SOGGA11 run on Zr5Sn3C in P63/mcm, no. 193, neutral Sn_Zr (8-fold site), 36-atom cell, μi = μi(pure element) (remark: doubtful: it includes the strain energy of another functional's geometry) finished: formation energy = 1.39 eV
PBEsol run on BaAgAlGe2 in I-4m2, no. 119, neutral Al_Ag, 25-atom cell, μi = μi(pure element) finished: formation energy = 0.18 eV
PET-OMat-S (machine-learned potential) run on MnFeAl12 in Amm2, no. 38, neutral H_i, 28-atom cell, μi = μi(pure element) finished: formation energy = 0.34 eV
r2SCAN+SOC run on La3TlC in Pm-3m, no. 221, neutral La_i, 35-atom cell, μi = μi(pure element) (remark: doubtful: it includes the strain energy of another functional's geometry) finished: formation energy = 1.68 eV
SCAN+rVV10 run on W5Mo7 in P2/m, neutral W vacancy (site 3 of 4), 24-atom cell, W-rich (remark: doubtful: it includes the strain energy of another functional's geometry) finished: formation energy = 3.57 eV
r2SCAN run on CaCdPH in P63mc, neutral Cd vacancy, 32-atom cell, from the pure elements finished: formation energy = 3.21 eV
r2SCAN run on Hf4ZnC2Sb in P-6m2, neutral Hf vacancy (site 2 of 2), 32-atom cell, from the pure elements finished: formation energy = 4.63 eV
r2SCAN run on CuCd6InO8 in P-42m, no. 111, neutral v_O (next to 3 Cd and 1 Cu), 32-atom cell, μi = μi(pure element) (remark: doubtful: it relaxed to a cell whose proportions differ from the given one's by over 8%) finished: formation energy = 2.36 eV
PBEsol run on Au4Ag3Al in P4/mmm, neutral Au vacancy (13-fold site), 32-atom cell, from the pure elements finished: formation energy = 0.81 eV
HSE06 run on Ca3MgO4 in Pmmm, neutral O vacancy (site 3 of 3), 32-atom cell, from the pure elements (remark: doubtful: it includes the strain energy of another functional's geometry) finished: formation energy = 6.63 eV
BEEF-vdW run on La2Pd3InSn4 in P-4m2, neutral Sn vacancy (site 2 of 3), 30-atom cell, from the pure elements (remark: doubtful: it includes the strain energy of another functional's geometry) finished: formation energy = 1.35 eV
PET-OMat-S (machine-learned potential) run on Ca2ZrPd9 in P4/mmm, neutral Ca vacancy, 24-atom cell, from the pure elements finished: formation energy = 3.66 eV
SCAN+rVV10 run on La3N2S in P-3m1, no. 164, neutral v_S, 24-atom cell, μi = μi(pure element) (remark: doubtful: it includes the strain energy of another functional's geometry) finished: formation energy = 5.26 eV
PET-OMat-S (machine-learned potential) run on SrRuIrGa2 in I-4m2, no. 119, neutral Ga_Ru, 25-atom cell, μi = μi(pure element) finished: formation energy = -0.45 eV
r2SCAN run on Hf5ZrN6 in Cm, no. 8, neutral C_i, 36-atom cell, μi = μi(pure element) finished: formation energy = 4.63 eV
GAM run on Ca6Zn5Ga in Cmmm, no. 65, neutral v_Zn (site 1 of 3), 36-atom cell, μi = μi(pure element) (remark: doubtful: it includes the strain energy of another functional's geometry) finished: formation energy = 1.05 eV
HSE06 run on MgCd3Se4 in P3m1, no. 156, neutral v_Cd (site 2 of 3), 32-atom cell, μi = μi(pure element) (remark: doubtful: it includes the strain energy of another functional's geometry) finished: formation energy = 4.32 eV
HSE06 run on Nb2CrMn in P4/mmm, no. 123, neutral v_Mn, 32-atom cell, μi = μi(pure element) (remark: doubtful: it includes the strain energy of another functional's geometry) finished: formation energy = 1.18 eV
PBEsol run on Fr2AgSbCl6 in Fm-3m, neutral Cl vacancy, 30-atom cell, from the pure elements finished: formation energy = 2.76 eV
MACE-MPA-0 (machine-learned potential) run on Sc4NiIn3 in P4/mmm, no. 123, neutral v_Sc (13-fold site), 32-atom cell, μi = μi(pure element) finished: formation energy = 1.85 eV
r2SCAN run on ZnIn2TiO6 in R3, no. 146, neutral O_i, 40-atom cell, μi = μi(pure element) finished: formation energy = 1.49 eV
SevenNet-l3i5 (machine-learned potential) run on Au2Ag7InSn2 in P3m1, neutral In vacancy, 48-atom cell, from the pure elements finished: formation energy = 0.10 eV
LDA run on LaZr8 in I4/mmm, no. 139, neutral v_Zr (next to 1 La and 11 Zr), zirconium-rich, 27 atoms/cell (remark: doubtful: it includes the strain energy of another functional's geometry) finished: formation energy = 1.62 eV
PBEsol run on V4Mo3 in R-3m, neutral V vacancy (site 1 of 2), 28-atom cell, V-rich finished: formation energy = 3.51 eV
HSE06 run on Y2Cu2GeSn in P3m1, neutral Cu vacancy (7-fold site), 24-atom cell, from the pure elements (remark: doubtful: it includes the strain energy of another functional's geometry) finished: formation energy = 0.97 eV
PET-MAD-S 1.6 (machine-learned potential) run on TiTaCu2Ge4 in P4mm, no. 99, neutral v_Ge (next to 4 Ge, 2 Ta and 2 Ti), 32-atom cell, μi = μi(pure element) finished: formation energy = 0.81 eV
HSE06 run on Si5GeSn4 in I-4m2, no. 119, neutral v_Sn (site 2 of 2), 30-atom cell, μi = μi(pure element) (remark: doubtful: it includes the strain energy of another functional's geometry) finished: formation energy = 2.60 eV
PBEsol run on InAlO3 in R3, no. 146, neutral v_In (3-fold site), 40-atom cell, μi = μi(pure element) finished: formation energy = 7.29 eV
MS-B86bl run on SrNiGe2 in R-3m, neutral Sr vacancy, 32-atom cell, from the pure elements (remark: doubtful: it includes the strain energy of another functional's geometry) finished: formation energy = 2.67 eV
r2SCAN run on Mg2BeCd3Te6 in P3m1, no. 156, neutral v_Te (site 6 of 6), 48-atom cell, μi = μi(pure element) finished: formation energy = 3.20 eV
LDA run on YScCSe in P63mc, no. 186, neutral Y_i, 32-atom cell, μi = μi(pure element) (remark: doubtful: it includes the strain energy of another functional's geometry) finished: formation energy = 3.40 eV
HSE06 run on Hf4Nb2C3N3 in P2/m, neutral C interstitial, 24-atom cell, from the pure elements (remark: doubtful: it includes the strain energy of another functional's geometry) finished: formation energy = 5.51 eV